Calculated properties

| Compound | Symmetry | System | Functional | Remark | Result |
|---|---|---|---|---|---|
| Cl6 Mn1 Sn1 Tl2 | R-3, no. 148 | substitutional Cr impurity at the Mn site, substitution level 1/4 | PBEsol | not the ground state | net spin magnetization integrated over the cell 19 μ_B; maximum local spin moment 4.366 μ_B |
| cesium sodium iron chloride (Cs2NaFeCl6) | I4/mmm, no. 139 | substitutional S impurity at the Cl site, substitution level 1/18 | r2SCAN+rVV10 | - | net spin magnetization integrated over the cell 14 μ_B; maximum local spin moment 4.062 μ_B |
| Al3 N7 Sc4 | Cm, no. 8 | neutral Al monovacancy (site 3 of 3), 42-atom host supercell | PBEsol | doubtful: the moment doesn't fit the electron count, so bands are partly filled on this k-mesh | net spin magnetization integrated over the cell 0.882 μ_B; maximum local spin moment 0.138 μ_B |
| ceria (CeO2) | Fm-3m | C substituting for O, 1 in 32 | MS-PBEl | - | net spin magnetization integrated over the cell 2 μ_B; maximum local spin moment 0.769 μ_B |
| Fr1 I4 Tl3 | Cmmm, no. 65 | neutral Tl monovacancy (site 1 of 2), 32-atom host supercell | r2SCAN | - | net spin magnetization integrated over the cell 1 μ_B; maximum local spin moment 0.101 μ_B |
| La2 Ni1 O6 Pt1 | C2/m, no. 12 | substitutional Bi impurity at the Ni site, substitution level 1/4 | r2SCAN | not the ground state | net spin magnetization integrated over the cell 5 μ_B; maximum local spin moment 1.584 μ_B |
| Br1 I2 K1 Sr1 | Cmcm, no. 63 | substitutional S impurity at the Br site, dopant: S, 25% | r2SCAN+rVV10 | - | net spin magnetization integrated over the cell 1 μ_B; maximum local spin moment 0.781 μ_B |
| Ba2 O9 V3 | P2_1, no. 4 | substitutional La impurity at the Ba site (10-fold site), substitution level 1/4 | r2SCAN+rVV10 | - | net spin magnetization integrated over the cell 3 μ_B; maximum local spin moment 1.250 μ_B |
| RbCrSnSe4 | Pm | In substituting for Sn, 1 in 4 | r2SCAN | - | net spin magnetization integrated over the cell 11.01 μ_B; maximum local spin moment 3.035 μ_B |
| Mg2 Ni3 O8 | C2/m, no. 12 | substitutional Rh impurity at the Ni site (site 1 of 2), substitution level 1/6 | r2SCAN+rVV10 | - | net spin magnetization integrated over the cell 1 μ_B; maximum local spin moment 0.587 μ_B |
| C1 Li1 N1 S1 | Pnma, no. 62 | neutral Li monovacancy, 32-atom host supercell | mBEEF | doubtful: the moment doesn't fit the electron count, so bands are partly filled on this k-mesh | net spin magnetization integrated over the cell 0.588 μ_B; maximum local spin moment 0.157 μ_B |
| CaGa4O7 | C2/c | Mo substituting for Ga (site 2 of 2), 1 in 16 | BEEF-vdW | - | net spin magnetization integrated over the cell 1.074 μ_B |
| Cu6 Se8 Sn1 W1 | F-43m, no. 216 | substitutional Mn impurity at the Cu site, substitution level 1/24 | HSE06 | - | net spin magnetization integrated over the cell 4 μ_B; maximum local spin moment 4.198 μ_B |
| calcium metagermanate (CaGeO3) | R-3, no. 148 | neutral Ca monovacancy, 40-atom host supercell | r2SCAN | - | net spin magnetization integrated over the cell 2 μ_B; maximum local spin moment 0.339 μ_B |
| Li2CoGeS4 | Pc | P substituting for S (site 1 of 4), 1 in 16 | optPBE-vdW | - | net spin magnetization integrated over the cell 13 μ_B; maximum local spin moment 2.300 μ_B |
| Y2V2O7 | Fd-3m | Ru substituting for V, 1 in 8 | HSE12s | - | net spin magnetization integrated over the cell 9 μ_B; maximum local spin moment 1.470 μ_B |
| Ba1 O6 Pb1 Zr2 | Cm, no. 8 | substitutional N impurity at the O site (site 2 of 4), substitution level 1/24 | r2SCAN+rVV10 | - | net spin magnetization integrated over the cell 1 μ_B; maximum local spin moment 0.696 μ_B |
| Al1 In2 P3 | P2_1, no. 4 | neutral In monovacancy (site 1 of 2), 24-atom host supercell | PBEsol | doubtful: the moment doesn't fit the electron count, so bands are partly filled on this k-mesh | net spin magnetization integrated over the cell 0.542 μ_B; maximum local spin moment 0.196 μ_B |
| stannite-type copper zinc germanium sulfide | - | substitutional Ni impurity at the Cu site, substitution level 1/10 | SOGGA | - | net spin magnetization integrated over the cell 0.960 μ_B; maximum local spin moment 0.529 μ_B |
| Ga2 Mn1 O8 Sb1 | Cmmm, no. 65 | neutral Ga monovacancy, 24-atom host supercell | HSE03 | - | net spin magnetization integrated over the cell 1 μ_B; maximum local spin moment 2.527 μ_B |
| Cu1 Fe4 Ni1 O8 | C2/m, no. 12 | substitutional Mn impurity at the Fe site (4-fold site), dopant: Mn, 25% | r2SCAN | doubtful | net spin magnetization integrated over the cell 20 μ_B; maximum local spin moment 4.066 μ_B |
| Hf2 Nb1 O8 Ti1 | P1, no. 1 | neutral Hf monovacancy (site 2 of 2), 36-atom host supercell | HSE06 | - | net spin magnetization integrated over the cell 1 μ_B; maximum local spin moment 0.653 μ_B |
| SrMg2Ti2O7 | Imm2 | neutral Sr interstitial, 24-atom cell | SOGGA | doubtful: the moment doesn't fit the electron count, so bands are partly filled on this k-mesh | net spin magnetization integrated over the cell 0.505 μ_B; maximum local spin moment 0.128 μ_B |
| Cd3Zn4O7 | Cm | Cu substituting for Zn (site 3 of 4), 1 in 12 | r2SCANh | - | net spin magnetization integrated over the cell 1 μ_B; maximum local spin moment 0.718 μ_B |
| Hg3 Mg1 S6 Zn2 | Cm, no. 8 | substitutional As impurity at the S site (next to 2 Hg and 2 Zn), substitution level 1/18 | PBEsol | doubtful | net spin magnetization integrated over the cell 0.249 μ_B; maximum local spin moment 0.042 μ_B |
| ZnWO4 | P2/c | Fe substituting for W, 1 in 4 | SOGGA | - | net spin magnetization integrated over the cell 2 μ_B; maximum local spin moment 1.601 μ_B |
| Ba2 Bi1 Cu1 O6 | I4/mmm, no. 139 | neutral Cu monovacancy, 40-atom host supercell | r2SCAN | doubtful: the moment doesn't fit the electron count, so bands are partly filled on this k-mesh | net spin magnetization integrated over the cell 2.745 μ_B; maximum local spin moment 0.386 μ_B |
| Ca2LaRuO6 | Pc | Cl substituting for O (site 4 of 6), 1 in 24 | r2SCAN+D3(BJ) | not the ground state | net spin magnetization integrated over the cell 11 μ_B; maximum local spin moment 1.788 μ_B |
| Cd1 Se4 Y2 | I4_1/amd, no. 141 | substitutional Bi impurity at the Se site, substitution level 1/16 | rVV10 | doubtful | net spin magnetization integrated over the cell 0.007 μ_B; maximum local spin moment 0.004 μ_B |
| polar orthorhombic zirconium dioxide | - | substitutional In impurity at the Zr site, substitution level 1/8 | r2SCAN | - | net spin magnetization integrated over the cell 1 μ_B |
| Nb1 Ni1 Si2 | P4/nmm, no. 129 | neutral Si antisite on the Nb site, 32-atom host supercell | r2SCAN | doubtful | net spin magnetization integrated over the cell 3.876 μ_B |
| antimony sulfobromide (SbSBr) | C2/m, no. 12 | neutral Sb antisite on the S site, 36-atom host supercell | r2SCAN | - | net spin magnetization integrated over the cell 1 μ_B; maximum local spin moment 0.229 μ_B |